HfZrRh₂Pd₂Ag₂ (Pmmm), (1+1) SL; SCAN; volume: 15.9 Å^3/atom
PrFeGe3 (I4mm); r²SCAN (remark: doubtful: it includes the strain energy of another functional's geometry); ΔEf: -0.46 eV atom⁻¹
LiCoIrSi (F-43m), (1+1) SL; LDA (VWN); D(E) averaged from about 0.4 eV below to about 0.4 eV above EF: 0.588 states/eV per atom
In2GaAlSb2As2 (Cm), 2 + 2 superlattice; r²SCAN; volume: 28.7 Å^3/atom